Calculated properties

Compound  Symmetry  Method  Optical dielectric constant (real part, 633 nm)  Imaginary relative permittivity (2nk) at 633 nm
Fe2IrPd  No. 123  r2SCAN  8.1  35